the trigonal Li₃LaAs₂ (10-10) surface (space group #164) (film 7.5 angstroms in thickness) was studied in r2SCAN, where its E_vac − E_VBM equals 3.9 eV.